{"compound": "In5GaP6", "space_group": "#156", "method": "GFN1-xTB (tight binding)", "elastic constant C44 [GPa]": 24.27, "Poisson's ratio (Hill average)": 0.327, "Vickers hardness (empirical estimate) [GPa]": 4.089}